Q: What does GFN1-xTB (tight binding) give for a 2D slab of Nb<sub>3</sub>S<sub>3</sub>TeSe<sub>2</sub>?
A: The calculated energy gap is 0.00 eV.

Q: What does hybrid DFT (HSE06) give for a 2D slab of GeBiSbTe4 (remark: doubtful: the step to a band edge, which was taken from another method's bands, may not hold here)?
A: The ionisation energy is 5.31 eV.